Simulation summary

Q: What does diffusion Monte Carlo on cohesion (with LDA's fixed nodes, against r2SCAN+rVV10) give for CaAs2O6 (P-31m)?
A: The ΔE_coh (DMC − DFT) is -0.08 eV/atom.